Simulation summary

crystal, space group, theory, remark, result
CaMnF4, I4/mcm, r2SCAN+U, -, C11 143 GPa; C12 25.4 GPa; C13 32.6 GPa; C33 167 GPa; C44 13.3 GPa; C66 32.6 GPa
C22H34O4, P-1, r2SCAN+rVV10, -, electron effective mass along an axis tilted 26 degrees from [1−11] 3.8 m_e; effective mass of electrons at an angle of 7° to the crystallographic b axis 6.4 m_e; electron effective mass along an axis tilted 17 degrees from [10−1] 19 m_e
PbNiPuO6, P-31c, r2SCAN+U, -, calculated VBM–CBM gap 1.11 eV
Y4Rh2Pd, R-3m, DFT-r2SCAN, -, volume 22.9 A^3/atom
RbCmS2, P63/mmc, r2SCAN+rVV10, -, "effective mass of holes in the a–b plane 0.68 m_e; m*h,∥c 23 m_e"
BaSbAsO6, P312, DFT-r2SCAN, -, volume 14.7 A^3/atom
Sr2ZnH6, P-3m1, DFT-r2SCAN, -, unsigned quadrupole coupling constant (QCC) of Zn 4.05 MHz; highest zero-field quadrupole resonance frequency of the Zn nuclei 1.22 MHz; electric field gradient (EFG) Vzz at hydrogen nuclei 0.27 ×10²¹ V/m²; ηQ(H) 0.43; unsigned quadrupole coupling constant (QCC) of H 0.018 MHz; highest zero-field quadrupole resonance frequency of the H nuclei 0.016 MHz
Mn2GeO4, Imma, r2SCAN+U shifted to the HSE06 gap, -, calculated absorption edge offset above Eg 1.35 eV; direct absorption edge (α = 10 μm⁻¹) 4.33 eV; α_dir(589 nm) 0.00 per μm; theoretical maximum power conversion efficiency of a 0.5 μm thick solar cell from direct absorption 2.5 %
La4SnTe2Se, P2/m, r2SCAN+rVV10, -, DOS at EF with SOC 0.45 per eV per atom
Ag4BrClF2, Pmmn, r2SCAN with spin–orbit coupling, -, VB spin splitting 0.00 meV; coefficient α of the SOC-induced valence-band spin splitting 0.00 eV Å; magnitude of the conduction-band spin splitting 0.00 meV; conduction-band spin-splitting coefficient α 0.00 eV Å
ZrNi2ZnAl4, I4/mmm, DFT-r2SCAN, "metallic, and in good metals electrons carry most of the heat", B/G 1.48; longitudinal wave velocity 6.68 km s⁻¹; speed of sound (transverse waves) 3.98 km s⁻¹; mean acoustic wave velocity 4.41 km s⁻¹; Debye temperature 540 K; theoretical minimum κL 1.4 W m⁻¹ K⁻¹
LaNd3Al4O12, R32, r2SCAN shifted to the HSE06 gap, 4f levels left out, direct absorption edge (α = 1 μm⁻¹) 5.95 eV; calculated absorption edge offset above Eg 0.31 eV; direct absorption edge (α = 10 μm⁻¹) 6.61 eV; α_dir(589 nm) 0.00 per μm; theoretical maximum power conversion efficiency of a 0.5 μm thick solar cell from direct absorption 0.0 %
PdCrSe4, C2/m, r2SCAN+rVV10, -, highest spin moment in any atom-centred sphere 2.72 μB
GaAl2As3, Cc, r2SCAN with spin–orbit coupling, -, ΔSO 0.30 eV; VB spin splitting 0.00 meV; magnitude of the conduction-band spin splitting 0.00 meV
GdTbZn2As2O2, P4mm, DFT-r2SCAN, -, CBM effective mass 0.37 m_e
In2Ti6Si2O(PO4)12, R-3, r2SCAN with spin–orbit coupling, -, VB spin splitting 0.00 meV; coefficient α of the SOC-induced valence-band spin splitting 0.00 eV Å; magnitude of the conduction-band spin splitting 0.00 meV; conduction-band spin-splitting coefficient α 0.00 eV Å
RbKCuCl4, P21/m, r2SCAN+U+rVV10, -, average QTAIM atomic volume of Rb 27.9 Å^3; average QTAIM atomic volume of K 20.7 Å^3; average QTAIM atomic volume of Cu 12.6 Å^3; average QTAIM atomic volume of Cl 33.1 Å^3
Ca2Ag2Si, Immm, DFT-r2SCAN, -, CIE L* 82; CIELAB a* -1; b* (CIELAB color) 5; chroma C* 5
CaCrF4, I4/mcm, r2SCAN+U, -, m*_DOS (electrons) 4.6 m_e; effective DOS Nc (T = 300 K) 2.4e+20 cm⁻³; energy separation to the next conduction band of the same spin 0.10 eV; E_CBM(opposite spin) − E_CBM 0.22 eV; hole effective mass 27 m_e; effective hole mass for density of states calculations 17 m_e
Cs5Ac2F12, C2/m, DFT-r2SCAN, -, average Cs Bader charge 0.92 e; average Ac Bader charge 2.47 e; average F Bader charge -0.80 e
CaAcAsH2, Cmcm, DFT-r2SCAN, -, average Ca Bader charge 1.40 e; average Ac Bader charge 1.93 e; average As Bader charge -1.87 e; average H Bader charge -0.73 e
CaGaO(BO3), Ccc2, DFT-r2SCAN, -, 2p-projected electron count per O site in the occupied bands 5.0; centre of gravity of the occupied O 2p states with respect to the top of the valence band -2.03 eV
ScCuBeP2, P3m1, DFT-r2SCAN, -, solar absorptance αs (opaque) 56 %; fraction of daylight transmitted by a 10-nm-thick film 28 %; width of the hyperbolic frequency range 0.00 eV; average interband ε₂ between 800 and 2500 nm 8.3
MgCdTe2, R3m, r2SCAN+rVV10 shifted to the HSE06 gap, -, long-wavelength index of refraction 2.46; optical dielectric constant 6.05; n(589 nm) 2.72; long-wavelength refractive-index anisotropy 0.007; birefringence at 589 nm 0.048; direct absorption edge (α = 1 μm⁻¹) 2.26 eV